{"compound": "orthorhombic TlPbI3 (thallium lead triiodide)", "space_group": "Cmcm, #63", "method": "r²SCAN", "electron effective mass [mₑ]": 0.37}
{"compound": "monoclinic ordered MoS0.25Se1.75", "space_group": "Cm, #8", "system": "under uniaxial strain of -0.8% in the [010] direction", "method": "LDA", "remark": "doubtful", "electron effective mass [mₑ]": 0.52}
{"compound": "trigonal ordered Cd0.25Zn0.75Te", "space_group": "P3m1, #156", "method": "GGA-PBE", "electron effective mass [mₑ]": 0.07}
{"compound": "InAlSb2", "space_group": "R3m", "system": "+1.5% biaxial strain in the (0001) plane", "method": "SCAN", "electron effective mass [mₑ]": 0.03}
{"compound": "hexagonal ordered W0.5Mo0.5S2", "space_group": "P-6m2, #187", "system": "(0001) plane strained biaxially by +0.5%", "method": "LDA", "electron effective mass [mₑ]": 0.55}
{"compound": "Ba2ZrPbO6", "space_group": "P4/mmm", "system": "+1.2% biaxial strain in the (001) plane", "method": "rSCAN", "electron effective mass [mₑ]": 0.22}
{"compound": "SiPCl", "space_group": "P1", "system": "+1.6% uniaxial strain along [001]", "method": "GLLB-SC", "remark": "doubtful", "electron effective mass [mₑ]": 0.98}
{"compound": "monoclinic NbHfNO3", "space_group": "P21, #4", "system": "under biaxial strain of -1.5% in the (001) plane, other dimensions fixed", "method": "GGA-PBEsol", "electron effective mass [mₑ]": 1.16}
{"compound": "Ca2NF", "space_group": "P-3m1", "method": "LDA", "electron effective mass [mₑ]": 0.37}
{"compound": "Bi3V3N8", "space_group": "Pm", "method": "GGA-PBEsol", "electron effective mass [mₑ]": 0.82}
{"compound": "rhombohedral AlInS3", "space_group": "R32, #155", "method": "LDA", "electron effective mass [mₑ]": 0.13}
{"compound": "cubic barium titanium oxide", "space_group": "Pm-3m, #221", "system": "under biaxial strain of +3% in the (001) plane, other dimensions fixed", "experiment": "unstrained BaTiO3 (phase not stated): electron mass = 10 m_e (smallest effective mass, slightly oxygen-deficient)", "method": "GGA-PBEsol", "electron effective mass [mₑ]": 0.61}
{"compound": "tetragonal HfZnCu2S4", "space_group": "I-4, #82", "system": "under uniaxial strain of +1% in the [110] direction", "method": "GGA-PBEsol", "electron effective mass [mₑ]": 0.58}
{"compound": "cubic K2SnCl6 (potassium hexachlorostannate(IV))", "space_group": "Fm-3m, #225", "system": "at 1 gigapascals", "method": "RPBE", "electron effective mass [mₑ]": 0.44}
{"compound": "orthorhombic ordered W0.75Mo0.25Se2", "space_group": "Imm2, #44", "system": "under uniaxial strain of +3% in the [001] direction", "method": "GFN1-xTB (tight binding)", "electron effective mass [mₑ]": 0.86}
{"compound": "tetragonal AlBiO3", "space_group": "I4/mcm, #140", "method": "LDA", "electron effective mass [mₑ]": 0.19}